Simulation summary

VFeB8 (P2/m, monoclinic) | DFT-PBEsol | mean distance from the V site to its 12 nearest neighbours 2.176 Å
hexagonal close-packed Li | PET-OMat-S (machine-learned potential) | bulk modulus 13 GPa [experiment: Li (bcc, Im-3m): bulk modulus = 12.1 GPa (single crystal, from stiffness constants)]
hexagonal La2O2S (P-3m1, trigonal) | RPBE | lowest optical phonon at the zone centre (negative if imaginary) 99.16 cm⁻¹
Na4Au3 (Cmmm, orthorhombic), +1% biaxial strain in the (001) plane, other dimensions held | revPBE | density of states within about 0.2 eV of the Fermi level 0.259 states/eV per atom
CoNi2GeSi2 (Pm), +3% biaxial strain in the (001) plane | LAK | density of states within about 0.4 eV of the Fermi level 0.289 states/eV per atom | energy relative to the unstrained cell 13.80 meV/atom | mean in-plane stress, positive in tension 5.967 GPa
MnZn3Cr8O16 (C222, orthorhombic) | PBE+U | volume 11.0 Å³ per atom
Zr3Ta3Ga4 (Amm2) | PET-OMat-S (machine-learned potential) | energy of formation -0.35 eV per atom
TaTe4 (P4/mcc, tetragonal) | vdW-DF-C09 (remark: doubtful: differences from other cells or methods may come from unequal k-meshes, smearings or other settings) | elastic constant C11 95.86 GPa | elastic constant C12 31.69 GPa | elastic constant C13 18.75 GPa | elastic constant C33 79.48 GPa | elastic constant C44 -2.30 GPa
WMoS2Se2 (Pm, monoclinic), +2% biaxial strain in the (001) plane | r2SCAN+D3(BJ) | energy relative to the unstrained cell 11.83 meV/atom | mean in-plane stress, positive in tension 4.909 GPa
Ti2NbCAs2 (P3m1, trigonal) | SevenNet-l3i5 (machine-learned potential) | bulk modulus 145 GPa
Hf2ZrTiN4 (Cm) | PET-OMat-S (machine-learned potential) | bulk modulus 245 GPa
β-Si3N4, started as P63 | PET-OMat-S (machine-learned potential) | energy relative to the P31c structure 3.49 meV/atom
CdInGaS4 (P222) | hybrid DFT (HSE06) | calculated band gap 2.60 eV [experiment: CdInGaS4 (phase not stated): band gap = 2.58 eV (single crystal, 20 K, indirect, optical absorption edge)]
Cr2SbTe (P-6m2, hexagonal), -1.2% biaxial strain in the (0001) plane | DFT (LDA) | density of states within about 0.2 eV of the Fermi level 0.608 states/eV per atom | mean Fermi velocity 3.349 10⁵ m/s | spin polarisation near the Fermi level 31.16 % | largest spin moment on one atom 3.150 μB
MgCd2SnO4 (P3m1, trigonal) | DFT-PBEsol | volume 15.7 Å³ per atom
Cd7SSe2Te4 (Cm, monoclinic), +1.6% biaxial strain in the (001) plane | Stillinger-Weber (force field) | volume 31.2 Å³ per atom